{"compound": "orthorhombic VO2", "space_group": "Imma", "system": "spins ferromagnetic", "method": "PBEsol", "cell parameter a [Å]": 3.797, "lattice parameter b [Å]": 5.870, "unit-cell parameter c [Å]": 8.389, "density [g/cm3]": 2.946, "average nearest-neighbor distance [Å]": 1.791, "expt.": "VO2 (P21/c): density 4.68 g/cm³"}
{"compound": "Sc3In2Al3N8", "space_group": "Cm", "method": "SCAN", "theoretical smallest direct gap [eV]": 2.288}